Simulation summary

Ti substituting for Al at the (112)[1-10] symmetric tilt grain boundary in θ-CuAl2 (1.21 solute atoms per nm²) was studied in DFT-PBEsol (remark: not checked against measurements; may include another fault beside the boundary; a lower structure may exist), where its E_seg at the most stable site vs. the same site type in bulk CuAl2 (negative if bound) equals -0.46 eV.